{"formula": "Al2 Ga1 In1 N4", "sg": "No. 187", "case": "under an applied pressure of 2 GPa", "xc": "DFT-r2SCAN", "volumetric change [%]": -1.123}